Simulation summary

Formula & Symmetry & Functional & Re εr at 633 nm wavelength & Im(ε) at 633 nm \\
\hline
YRu2SiC & Cmcm & DFT (r2SCAN) & 3.4 & 18 \\
hexagonal ordered Mg2.5Zn0.5Ga & P6_3/mmc & DFT (r2SCAN) & -8.1 & 60 \\
orthorhombic Cu3NiO6 & Cmmm & r²SCAN+U & 0.84 & 14 \\
rhombohedral La4Zn3Al & R-3m & DFT (r2SCAN) & -3.7 & 22 \\